Calculations on the gas-phase reaction MoO2(tBu-amd)2 + H2 → MoO2H(tBu-amd) + HtBu-amd (tBu-amd: N,N'-di-tert-butylacetamidinato) with transition-state theory on ωB97M(2)//PBE0-D3(BJ) (remark: not checked against measurements) yield a log10 of the rate per molecule in s⁻¹ at a co-reactant partial pressure of 100 Pa and 200 °C of -13.3, a log10 of the rate per molecule in s⁻¹ at a co-reactant partial pressure of 100 Pa and 300 °C of -10.4 and a log10 of the rate per molecule in s⁻¹ at a co-reactant partial pressure of 100 Pa and 400 °C of -8.4.